With transition-state theory on rev-vdW-DF2//r²SCAN+rVV10, we obtain for the reaction O-H* + HfCl4 → O-HfCl3* + HCl at a full inhibitor layer of butyltrihydroxysilane (bound by Si(nBu)(OH)3 + H* → SiC4H11O2* + H2O; 2.8 per nm²) on amorphous SiO2 with 4.1 OH per nm² (1.45 nm² cell, gas at 10 Pa) (remark: not checked against measurements; one patch of a glass that a learned potential made; the slab has a lower form; with estimated vibrations) a lg(k/s⁻¹) for the reaction starting from the adsorbed state, 250 °C of 0.6.